Simulation summary

Compound & Space group & Case & Functional & Magnetization M [μB per atom] \\
\hline
cubic Co$_{3}$Si & Fm$\bar{3}$m & - & PBEsol & 0.94 \\
Pd2Ni & I4/mmm & spins alternating (101) planes & HSE06 & 0.00 \\